We ran SevenNet-l3i5 (machine-learned potential) on Zr6CO5 (P4/mmm) and found that its formation enthalpy is -2.06 eV atom⁻¹. When rhombohedral RbYIn₂I₆ (R3) is calculated with LDA (remark: doubtful: it includes the strain energy of another functional's geometry), the formation enthalpy is -1.31 eV atom⁻¹. We ran N12 on trigonal Ba₂CaS₃ (P3̄m1) and found that its formation enthalpy is -1.94 eV atom⁻¹. We ran RPA@r²SCAN on rhombohedral CaNiCu₂ (R3m) and found that its formation enthalpy is -0.05 eV atom⁻¹. We ran HSE06 on hexagonal NiLuZn (P6̄2m) and found that its formation enthalpy is -0.27 eV atom⁻¹. When monoclinic ordered Al₀.₂₅In₀.₂₅Ga₀.₅Sb₀.₇₅As₀.₂₅ (Cm) is calculated with PBEsol, the formation enthalpy is -0.14 eV atom⁻¹. We ran MS-PBEl on trigonal ordered Mg₀.₅Hg₀.₅Te (P3m1) and found that its formation enthalpy is -0.57 eV atom⁻¹. We ran PBEsol on trigonal YSc₂In₃N₆ (P3m1) and found that its formation enthalpy is -0.88 eV atom⁻¹.